V2H (C2/m), +3% biaxial strain in the (001) plane
functional: PBEsol
longest V–X distance (X = first-shell neighbor): 1.776 angstrom
(001) out-of-plane strain: -2.712 %

Al3V3N8 (Pm), +1% biaxial strain in the (100) plane
functional: PBEsol
longest V–X distance (X = first-shell neighbor): 2.162 angstrom
(100) out-of-plane strain: -0.873 %